{"formula": "polar orthorhombic (Pca21) HfO2 with Si on 6.25% of the cation sites", "case": "(111) film at -1% biaxial strain, one quasi-random Hf30Si2O64 cell", "xc": "GGA-PBEsol", "remark": "not checked against measurements", "calculated E_gap (counting any defect levels) [eV]": 4.29}
{"formula": "orthorhombic tungsten(II) iodide", "sg": "Cmce, no. 64", "xc": "RPBE//rev-vdW-DF2", "remark": "on a k-mesh that can miss the band edges", "calculated E_gap [eV]": 2.03}
{"formula": "layered hexagonal phase of Al0.67Sc0.33N with an yttrium cation fraction of 16.7%, constrained to stay flat", "case": "cell and ions relaxed to zero stress, single Al24Sc16Y8N48 SQS cell", "xc": "r2SCAN+rVV10", "remark": "the same calculation in HSE06 missed its lab check", "calculated E_gap (counting any defect levels) [eV]": 1.39}
{"formula": "tetragonal P42/nmc Hf0.5Zr0.5O2 with Al substituting 6.25% of the cation sites and charge-compensating vacancies on 1.56% of the O sites", "case": "cell and ions relaxed to zero stress, single Hf15Zr15Al2O63 SQS cell", "xc": "HSE", "remark": "not checked against measurements; the tetragonal cell is distorted, and is tetragonal only on average", "calculated E_gap (counting any defect levels) [eV]": 5.61}
{"formula": "m-phase Hf0.5Zr0.5O2 (P21/c) containing lutetium at 3.12% and tantalum at 3.12% of all cations", "case": "cell and ions relaxed to zero stress, single Hf15Zr15LuTaO64 SQS cell", "xc": "r²SCAN", "remark": "not checked against measurements", "calculated E_gap (counting any defect levels) [eV]": 4.07}
{"formula": "perovskite SrTiO3 with 1 Y for Ti and 1 interstitial H in 4 formula units", "case": "lowest arrangement found, stress-free, space group P1", "xc": "GGA-PBEsol", "remark": "not checked against measurements", "calculated E_gap [eV]": 2.01}
{"formula": "anatase TiO2 with 2 B for Ti and 1 O vacancy in 8 formula units", "case": "lowest arrangement found, stress-free, space group P1", "xc": "DD-PBE0 on r2SCAN+rVV10 geometries", "remark": "not checked against measurements; the anatase cell is probably only metastable", "calculated E_gap [eV]": 3.92}
{"formula": "tetragonal P42/nmc HfO2 with Sb substituting 18.8% of the cation sites and charge-compensating vacancies on 4.69% of the O sites", "case": "cell and ions relaxed to zero stress, single Hf26Sb6O61 SQS cell", "xc": "HSE06 on r2SCAN+rVV10 geometries", "remark": "not checked against measurements; the tetragonal cell is distorted, and is tetragonal only on average", "calculated E_gap (counting any defect levels) [eV]": 4.30}